First-principles data

O vacancy with 2 of its neighboring O swapped for 2 N, near the a-SiO2/a-InGaZnO4 interface, distance from interface 1 into the amorphous SiO2: 1.6 Å | HSE06 hybrid DFT (remark: one site in one model; a metastable level; includes a wider rearrangement of the stack; an unsure charge correction; this method missed its lab check) | thermodynamic transition level ε(+6/+5) relative to the valence band maximum of amorphous InGaZnO4 0.78 eV